First-principles data

Q: What does r2SCAN+rVV10+SOC give for a substitutional Pb impurity at the Pd site (Pb_{Pd}) in δ-Pd₂Al₃ (8.33% Pb)?
A: The density of states N(E) averaged over approximately E_F ± 0.4 eV is 0.195 states/eV per atom.

Q: What does r2SCAN+SOC give for CaMgSn₆ in P4/mmm?
A: The density of states N(E) averaged over approximately E_F ± 0.4 eV is 0.429 states/eV per atom.

Q: What does BEEF-vdW give for In2PAs in P4/mmm?
A: The density of states N(E) averaged over approximately E_F ± 0.4 eV is 0.541 states/eV per atom.

Task: estimate the r2SCAN meta-GGA result for Ca substituting for Mg in Mg2LaPt2 in P2/m (1 in 12).
Answer: density of states N(E) averaged over approximately E_F ± 0.4 eV 0.527 states/eV per atom